DFT results

When the (001) surface of CaGaAl2 (Pnma) (11.3 Å film) is calculated with DFT-PBEsol (remark: doubtful), the density of states within about 0.2 eV of the Fermi energy is 0.443 states/eV per atom. When an I-for-S substitution (site 5 of 7) in Cd$_5$Zn$_3$S$_7$Se (P3m1) (on 1 of 21 sublattice sites) is calculated with DFT-r2SCAN, the a-axis length is 4.078 Å, the cell length c is 26.94 Å, the doped-site bond distance d$_{avg}$, averaged over the 4 nearest neighbours is 2.943 Å and the relative change in mean atomic volume is 3.039 %. We ran optB88-vdW on the hafnium osmium arsenide HfOsAs (P$\bar{6}$2m) and found that its density of states within about 0.2 eV of the Fermi energy is 0.565 states/eV per atom. We ran PBEsol+DMFT on the Mn-Cr-Pt compound MnCr$_3$Pt$_{12}$ (Im$\bar{3}$m) and found that its theoretical band-gap energy is 0.0 eV. We ran EV93 on the (11$\bar{2}$0) face of NaNiO$_6$I (P312) (thickness t = 9.9 Å) and found that its highest spin magnetic moment among all atomic sites is 0.832 Bohr magnetons. When the (11$\bar{2}$0) face of cesium strontium bismuth bromide CsSrBiBr$_6$ (P312) (thickness t = 3.8 Å) is calculated with DFT-HSE06, the theoretical band-gap energy is 3.5 eV. We ran DFT-r2SCAN on the (110) surface of Mg3Au4Zn (P4/mmm) (6.9 Å film) and found that its density of states within about 0.2 eV of the Fermi energy is 0.267 states/eV per atom. When a chlorine substitutional on oxygen (Cl_O) (site 4 of 4) in LaTiP2O8 (No. 5) (1 in 32) is calculated with r2SCAN+rVV10, the net μ$_{spin}$ per cell is 5 Bohr magnetons and the highest spin magnetic moment among all atomic sites is 1.117 Bohr magnetons. When the vanadium nickel germanide VNi$_6$Ge$_6$ (P6/mmm) is calculated with DFT-r2SCAN, the a-axis length is 5.025 Å, the cell length c is 7.656 Å, the ρ is 8.319 g/cm^3, the mean nearest-neighbour (NN) spacing is 2.433 Å and the smallest interatomic separation is 2.396 Å. When the (100) face of barium silver antimonide BaAg$_4$Sb$_2$ (P4$_2$/mnm) (thickness t = 8.5 Å) is calculated with DFT-HSE06, the density of states within about 0.2 eV of the Fermi energy is 0.207 states/eV per atom. We ran DFT (LDA) on a Nb-for-Hf substitution in barium hafnium sulfide (Cmmm) (on 1 of 6 sublattice sites) (remark: doubtful: it includes the strain energy of another functional's geometry) and found that its substitution energy is 2.1 eV. When the neutral As self-interstitial in cesium magnesium cadmium arsenide CsMg$_2$Cd$_2$As$_3$ (Pmmm) (32 atoms per supercell, pure elements as reference) is calculated with DFT-r2SCAN, the formation energy is 2.1 eV. We ran mBEEF on vanadium oxytrifluoride (Cmc2$_1$) (remark: doubtful: it includes the strain energy of another functional's geometry) and found that its E$_{form}$ is -2.8 eV per atom. We ran AM05 on the calcium ruthenium lead oxide CaRuPb$_2$O$_6$ (P2$_1$/c) and found that its density of states within about 0.4 eV of the Fermi energy is 0.425 states/eV per atom, its degree of spin polarisation around E$_F$ is 8.06 % and its highest spin magnetic moment among all atomic sites is 0.836 Bohr magnetons. We ran DFT-PBEsol on a neutral Mo-on-Si antisite (next to 1 Mo, 5 Si and 4 Zr) in zirconium molybdenum silicide Zr$_2$MoSi$_6$ (C222) (36 atoms per supercell, pure elements as reference) and found that its formation energy is 2.6 eV. We ran DFT-r2SCAN on neutral H at an interstitial site in chromium arsenide Cr$_3$As (Pm$\bar{3}$n) (32 atoms per supercell) and found that its largest host-atom relaxation distance is 0.069 Å. When the neutral La self-interstitial in lanthanum tungsten nitride La$_3$W$_2$N$_6$ (I4/mmm) (33 atoms per supercell) is calculated with DFT-HSE06, the density of states within about 0.4 eV of the Fermi energy is 0.258 states/eV per atom. When a Te-for-Se substitution (site 3 of 3) in Mg$_4$Zn$_4$S$_5$Se$_3$ (P3m1) (on 1 of 9 sublattice sites) is calculated with DFT-r2SCAN, the theoretical largest energy gap near the Fermi level is 2.069 eV and the theoretical HOMO-LUMO gap is 2.069 eV. We ran DFT-PBEsol on L12 Fe$_3$Ni and found that its a-axis length is 3.483 Å, its ρ is 8.888 g/cm^3, its mean nearest-neighbour (NN) spacing is 2.463 Å and its smallest interatomic separation is 2.463 Å. We ran v2-sregTM on neutral H at an interstitial site in yttrium scandium sulfide YSc$_2$S$_3$ (P$\bar{3}$m1) (24 atoms per supercell) and found that its density of states within about 0.4 eV of the Fermi energy is 0.469 states/eV per atom. When the (100) surface of WNi3 (I4/mmm) (5.3 Å film) is calculated with DFT-r2SCAN, the density of states within about 0.2 eV of the Fermi energy is 1.019 states/eV per atom. When the (11$\bar{2}$0) face of Mg-Au-Ag-Al compound Mg$_2$Au$_4$AgAl (R$\bar{3}$m) (thickness t = 4.5 Å) is calculated with DFT-HSE06, the density of states within about 0.2 eV of the Fermi energy is 0.328 states/eV per atom. We ran DFT-HSE06 on the (110) face of Ta-Mo compound Ta$_5$Mo$_4$ (I4/mmm) (thickness t = 13.6 Å) and found that its theoretical band-gap energy is 0.0 eV. We ran DFT-HSE06 on SnSi2GeSe8 (C2) and found that its B$_0$ is 18 GPa.